Calculated properties

HCOOH* → CHOH* + O* on EtCp-precovered Rh(211) (1.7 EtCp/nm²) (lateral cell area: 1.78 nm²) was studied in r2SCAN+rVV10//rev-vdW-DF2 (remark: the same calculation in rev-vdW-DF2 missed its lab check on clean surfaces' barriers; the slab's lower magnetic state isn't used; the clean surface's cell may differ in width), where its transition-state destabilisation relative to the clean surface, both energies referenced to the gas (positive = less stable) equals -0.06 eV.

Within rev-vdW-DF2, the reaction CH3OH* → CH3O* + H* on Mo(321) precovered with 1.2 PhEt per nm² (1.67 nm² cell, PhEt: ethylbenzene) (remark: this method missed its lab check on clean surfaces' barriers; the clean surface's cell may differ in width) is found to have a transition-state destabilisation relative to the clean surface, both energies referenced to the gas (positive = less stable) of 0.08 eV.

Within rev-vdW-DF2, the reaction Ru(cymene)(chd)* → Ru(chd)* + cymene* on Ru(10-15) precovered with 5.9 NH per nm² (1.69 nm² cell, chd: 1,3-cyclohexadiene, cymene: p-cymene) (remark: this method missed its lab check on clean surfaces' barriers; the barrier may be far too high, as the path may not begin at the reactant's lowest pose; the layer rearranges into a higher form than its reference, and a lower one may exist; the search may have missed a lower arrangement of the layer; the clean surface was searched harder than the layer) is found to have a transition-state destabilisation relative to the clean surface, both energies referenced to the gas (positive = less stable) of 3.81 eV.

the reaction Ir(EtCp)(chd)* → Ir(chd)* + (EtCp)* on Ir(211) precovered with 1.6 (EtCp) per nm² (1.82 nm² cell, chd: 1,3-cyclohexadiene) was studied in optB88-vdW//rev-vdW-DF2 (remark: the same calculation in rev-vdW-DF2 missed its lab check on clean surfaces' barriers; the barrier may be far too high, as the path may not begin at the reactant's lowest pose; it binds differently on the clean surface), where its transition-state destabilisation relative to the clean surface, both energies referenced to the gas (positive = less stable) equals 2.68 eV.